Crystal	Symmetry	Case	Method	Remark	⁶⁹Ga quadrupolar coupling constant C_Q [MHz]	net spin within the atom's Voronoi cell [electrons]
wurtzite GaN	P63mc	Sb on N's site, charge +1, spin 1/2, about C1 symmetry, nucleus: Ga with 3 N at 1.92 to 1.94 Å and 1 Sb at 2.41 Å, 2.41 Å from the atom with the most spin	PBEsol on HSE06 geometries	-	17.4	0.020
monoclinic Ga2O3	-	nickel atom occupying a gallium lattice site (NiGa), charge -1, spin 1, on the Ga site with 6 O at a mean 2.00 Å, about Cs symmetry, nucleus: Ga with 6 O at 1.90 to 2.12 Å, 3.02 Å from the atom with the most spin, mean of 2 alike	r2SCAN on HSE06 geometries	-	-7.49	0.000
InGaZnO4	P2/m	interstitial Ga, Ga and Zn ordered in rows, charge +2, spin 1/2, about Cs symmetry, nucleus: Ga with 5 O at 1.86 to 2.03 Å, 4.85 Å from the atom with the most spin	r2SCAN on HSE06 geometries	this charge is never the stable one	-19.4	0.005